Simulation summary

hydroxylated rutile SnO2(110), with 4.7 terminal OH and 4.7 bridging OH per nm², ordered monolayer of the aminosilane C14H16F17NSi (O-H* + R-SiMe2(NMe2) → O-SiMe2R* + HNMe2, R = 1H,1H,2H,2H-perfluorodecyl), 3.11 molecules per nm², 2 per cell by BEEF-vdW on rev-vdW-DF2 geometries (remark: this kind of calculation missed its lab check; sensitive to the slab's thickness; such changes were mostly too negative) → change in work function after coating, taken as the vacuum-level step with band bending neglected 0.94 eV